Simulation summary

crystal & symmetry & system & measured & theory & remark & result \\
\hline
MoS₂–WS₂ alloy (45% WS₂) doped with Nb to 10^20.43 cm⁻³ and grown at 900 °C at anion share 0.8 & - & - & - & VASP (PBEsol) & - & log10 hole carrier concentration (cm-3) 20.43; log₁₀ of the solubility C_sol in cm⁻³ 20.83; supersaturation Δμ -0.267 eV \\
hcp elemental cadmium & - & (0001) facet & Cd (P63/mmc): work function = 4.04 eV (mean of literature values) & r2SCAN+rVV10 & - & work function 3.98 eV \\
TiN on nitride planes Al·Al·Al·Al·Ga·Al·Al·Ga·Al·Al·Ga·Ga on GaN at −1% strain, In in channel plane 3 & - & - & - & our DFT code (LDA) & planes in order from the GaN & sheet carrier density 12.7 10¹²/cm²; mean height of the potential barrier 1.86 eV; smallest buckling amplitude among the nitride planes 0.57 angstrom; 2DEG depth 5.58 angstrom; subband level spacing ΔE_sub 1.04 eV \\
Ni₅Th & No. 191 & - & - & r2SCAN & - & maximum atomic magnetic moment μ_max 0.40 μB; saturation magnetisation μ_0M_s 0.19 T; magnitude of the spin polarisation P at the Fermi energy 49 %; energy of the lowest non-ferromagnetic order relative to the ferromagnetic state 17 meV per magnetic atom \\
Zr on nitride planes Al·Al·Al·Al·Al·Al·Al·Al·Al·Ga·Ga·Ga on GaN at −2.4% strain, In in channel plane 3 & - & - & - & PBEsol & planes in order from the GaN & sheet carrier density 21.2 10¹²/cm²; mean height of the potential barrier 1.80 eV; smallest buckling amplitude among the nitride planes 0.60 angstrom; 2DEG depth 5.75 angstrom; subband level spacing ΔE_sub 1.18 eV \\
tetragonal moly disilicide & - & - & density = 6310 kg/m³ (294 K) & PBE & - & ρ_calc 6.20 g/cm^3; E_coh per atom 5.64 eV per atom; Fermi-level density of states 0.08 per eV per atom \\
rubidium tribromoplumbate & No. 148 & - & - & r2SCAN+rVV10 & - & enthalpy of formation -1.41 eV per atom \\
Rh₇Ac₃Li₂ & No. 8 & (110) facet & - & r2SCAN & - & specific surface energy 1.26 J m-2 \\
zirconium silicon selenide & No. 129 & - & density = 5.98 g/cm³ (tetragonal, X-ray density) & r2SCAN+rVV10 & - & ρ_calc 5.91 g/cm^3; formation energy ΔE_cp relative to the most competing phases -110 meV per atom; E_coh per atom 5.74 eV per atom; Fermi-level density of states 0.09 per eV per atom \\
PtRhGe₂ & No. 14 & (100) facet & - & RPBE & - & H adsorption energy (RPBE) -0.08 eV; ΔE_ads(CO) at the RPBE level -0.44 eV; H adsorption energy minus CO adsorption energy (RPBE) 0.36 eV \\
Ba3Mo4Ru2P6 & I4/mmm & (001) surface, another cut & - & PBE & - & specific surface energy 0.93 J m-2 \\
sulvanite-type copper vanadium selenide & - & - & - & r2SCAN+rVV10 & - & calculated direct gap E_g^dir 1.36 eV \\
phase II phosphorus(V) chloride & - & - & density = 2.114 g/cm³ (single crystal, 298 K) & HSE06+D3 & - & calculated direct gap E_g^dir 3.32 eV; ρ_calc 2.23 g/cm^3; formation energy ΔE_cp relative to the most competing phases -84 meV per atom \\
LaPd3Se4 & Pm-3n & (110) surface & - & r2SCAN+rVV10 & - & specific surface energy 0.85 J m-2 \\
neptunium(VI) oxide & No. 140 & - & - & r2SCAN & - & weighted surface energy of the Wulff shape 0.43 J m-2; largest {hkl} Wulff area fraction 67 %; flatness of the Wulff construction 1; crystal elongation from the Wulff construction 1; Wadell sphericity of the Wulff polyhedron 0.81; E_form (5 nm NP) -2.899 eV per atom \\
SnO, doped with 10^17.5 cm⁻³ Tl, grown at 450 °C with anion share 1 & - & - & - & HSE (33% exact exchange) defect energies in mass action & - & log10 hole carrier concentration (cm-3) 17.48; log₁₀ of the concentration of compensating charges in cm⁻³ 12.06; supersaturation Δμ -0.190 eV \\
Sn₂InPtAc & No. 129 & - & - & r2SCAN & - & net magnetization 0.00 μ_B/atom \\
1 µm of Al3InAs4, doped to 1e15 cm⁻³ & - & - & - & VASP (mBJ) & - & electrical breakdown voltage 51.1 V; impact-ionization threshold energy of electrons E_th,e 3.15 eV; electron drift velocity v_n at electrical breakdown 0.511 10⁷ cm/s; electric field F at α_h = 10⁴ cm⁻¹ 0.587 MV/cm \\
Al₅CaCsGe₃ & No. 99 & (001) facet & - & PBE & - & specific surface energy 0.18 J m-2 \\
Cu on the Pd(100) seed (0.05 ML/s deposition at 310 K) & - & - & - & VASP (PBE) & - & barrier for diffusion down a step 0.515 eV; decimal logarithm of the island density per square centimetre 13.25; uncovered seed fraction at 1 ML 5.96 %; atoms entering the seed layer via the exchange mechanism 0.0 % \\
ZrTiN2 & R-3m & - & - & r2SCAN & - & modulus of elasticity in shear 167 GPa; Young's modulus (Y) 415 GPa \\
GaAgHf & No. 187 & - & - & r2SCAN & - & enthalpy of formation -0.26 eV per atom \\
Pb7PtI16 & C2/m & - & - & rev-vdW-DF2 & - & V/N 41.9 Å³/atom \\
boron-doped silicon grown at 450 °C with a dopant concentration of 10^18.7 cm⁻³ & - & - & - & VASP (PBEsol) & - & log10 hole carrier concentration (cm-3) 18.70; log₁₀ of the solubility C_sol in cm⁻³ 18.07; supersaturation Δμ 0.112 eV \\
Ag2HgOBr2 & Cmc21 & - & - & r2SCAN+rVV10 & - & calculated band gap 0.79 eV \\
NiTiAs & No. 216 & - & - & r2SCAN+rVV10 & - & enthalpy of formation -0.70 eV per atom \\
BaLiSb & No. 194 & (101̄3) facet & - & r2SCAN+rVV10 & perhaps lowered by a distortion & specific surface energy 0.71 J m-2 \\
GaP containing 1×10¹³ Zn atoms/cm³ and strained by +0.6% & - & - & - & effective-mass theory with HSE06 parameters and dopant level & - & E_bind 50.3 meV; rms radius r_rms 2.25 nm \\
Pt₂CsGe₂ & No. 139 & - & - & r2SCAN & - & ρ_calc 8.79 g/cm^3; E_coh per atom 4.46 eV per atom; Fermi-level density of states 0.50 per eV per atom \\
SnNi₂Pr₂ & No. 71 & hydrogen interstitial & - & r2SCAN & 4f moments left out & binding energy of a single interstitial H atom 0.51 eV; lattice volume expansion due to a single hydrogen interstitial 4.4 Å^3; change in total cell magnetisation on addition of one hydrogen atom 0.00 μB \\
GaIn₃As₃Sb (ε = −1%) & - & - & - & golden rule with model ε(q) on k·p from HSE with spin-orbit coupling, exact exchange interpolated by composition & - & log₁₀ C_n (direct Auger) -26.33 cm⁶/s; base-10 logarithm of the direct hole Auger coefficient -26.28 cm⁶/s \\
PbPd₂Ba₂ & No. 15 & - & - & r2SCAN & - & ρ_calc 8.01 g/cm^3; E_coh per atom 3.68 eV per atom; Fermi-level density of states 0.627 per eV per atom \\